crystal	method	remark	calculated insulator bandgap Eg [eV]
amorphous Ga0.9Ta0.1O1.6 on a germanium substrate	dielectric-dependent PBE0	a learned potential made the glass; this method failed its lab check	4.998
amorphous Si0.9Al0.1O1.95 on InGaAs2	dielectric-dependent PBE0	a learned potential made the glass; this method failed its lab check	9.317